C₇H₃F₂N (P2₁/m), at p = 3 GPa
functional: r²SCAN+D3(BJ)
remark: doubtful
hole effective mass m_h* harmonically averaged over directions: 2.352 m₀

Tl₂Fe₃Ti (P4/mmm)
functional: BLYP
remark: doubtful: it includes the strain energy of another functional's geometry
ΔE_f: 0.45 eV atom⁻¹

NbRb₂SeCl₅ (I4mm)
functional: GGA-PBEsol
V/N: 28.2 Å^3/atom

Pb₂LiNaCl₆ (R3)
functional: GGA-PBEsol
theoretical density: 4.178 g/cm³
mean nearest-neighbor separation: 2.650 Å
a: 7.021 Å
length of lattice vector c: 18.35 Å
avg. 1NN shell distance (Pb site): 2.864 Å

Ni₄Ti (R3̄m)
functional: GGA-PBEsol
wavenumber of the lowest-lying optical phonon at the Brillouin zone centre (negative if imaginary): 72.37 1/cm

PbNb₂C (P6₃/mmc)
functional: revTPSS
V/N: 16.4 Å^3/atom

VK₂Cl₃F (Immm), antiferromagnetic order between adjacent (001) planes
functional: HSE12s
magnetization M: 0.00 Bohr magnetons per atom

ε1-tricopper germanide (Pmmn), -2% strain applied along the [100] axis
functional: GGA-PBEsol
N(E) within ~0.2 eV of E_F: 0.276 states/eV per atom
E_strain: 2.458 meV per atom
σ_uniaxial (tensile > 0): -3.025 GPa

Ag3CuS2 (I41/a), +1.6% biaxial strain in the (001) plane, other dimensions held
functional: r²SCAN
effective mass of electrons: 0.44 m₀

BiCuCa (P6₃mc)
functional: r²SCAN
remark: doubtful: it relaxed to a cell whose proportions differ from the given one's by over 8%
N(E) within ~0.2 eV of E_F: 0.069 states/eV per atom
E − E(P63/mmc): -0.14 meV per atom

GaCo₄Fe₃ (P4/mmm)
functional: GGA-PBEsol
theoretical density: 8.831 g/cm³
mean nearest-neighbor separation: 2.418 Å
a: 5.619 Å
length of lattice vector c: 2.817 Å
mean Fe-site bond distance (CN = 8): 2.424 Å

Zr₂BiKO₆ (R3)
functional: MACE-MPA-0 (machine-learned potential)
modulus of rigidity (Hill average): 55.43 GPa
Hill-averaged Young's modulus: 139.2 GPa
elastic tensor component C11: 191.2 GPa
elastic tensor component C12: 74.77 GPa
elastic tensor component C13: 44.16 GPa
elastic tensor component C33: 155.0 GPa